First-principles data

With PET-OMat-S (machine-learned potential), we obtain for monoclinic Al8Ni2PtRu in C2, no. 5 a lowest optical-branch frequency at the BZ center (negative for an imaginary mode) of 86.43 1/cm.
With PET-OMat-S (machine-learned potential), we obtain for orthorhombic AlGa2N3 in Imm2, no. 44 a lowest optical-branch frequency at the BZ center (negative for an imaginary mode) of 173.5 1/cm.
Calculations on a two-dimensional structure of ZrHfS2Se2 (+1% in-plane biaxial strain) with PET-OMat-S+D3(BJ) (machine-learned potential) yield a lowest optical-branch frequency at the BZ center (negative for an imaginary mode) of 51.06 1/cm.
Calculations on rhombohedral In2S3 in R-3m, no. 166 (-0.75% (0001) biaxial strain) with PBE+D3(BJ) yield a lowest optical-branch frequency at the BZ center (negative for an imaginary mode) of -75.61 1/cm.
With DFT-PBE, we obtain for tetragonal ZnSr2N2 in I4/mmm, no. 139 (+2% biaxial strain in (001), no Poisson relaxation) a lowest optical-branch frequency at the BZ center (negative for an imaginary mode) of 107.4 1/cm.
Calculations on hexagonal AlTa in P-6m2, no. 187 with DFT-PBEsol yield a lowest optical-branch frequency at the BZ center (negative for an imaginary mode) of 173.6 1/cm.
With PET-MAD-S 1.6 (machine-learned potential), we obtain for tetragonal GeSi5 in I-4m2, no. 119 a lowest optical-branch frequency at the BZ center (negative for an imaginary mode) of 122.0 1/cm.
Calculations on zincblende ZnTe (+2.4% (001) biaxial strain) with bond-order (force field) yield a lowest optical-branch frequency at the BZ center (negative for an imaginary mode) of 232.8 1/cm.
With DFT-PBE, we obtain for cubic TaKO3 in Pm-3m, no. 221 (+0.8% (111) biaxial strain) a lowest optical-branch frequency at the BZ center (negative for an imaginary mode) of -119.9 1/cm.
With DFT-PBEsol, we obtain for B1 NaBr (+4.5% (001) biaxial strain) a lowest optical-branch frequency at the BZ center (negative for an imaginary mode) of 86.37 1/cm.
With MACE-MPA-0+D3(BJ) (machine-learned potential), we obtain for BaSrZr2O6 in Fm-3m (on the lattice of BaCaZr2O6) a lowest optical-branch frequency at the BZ center (negative for an imaginary mode) of -153.6 1/cm.
Calculations on monoclinic GeCSi10 in Cm, no. 8 (+3.38% shear, axes [010] and [001]) with PET-MAD-S 1.6 (machine-learned potential) yield a lowest optical-branch frequency at the BZ center (negative for an imaginary mode) of 115.7 1/cm.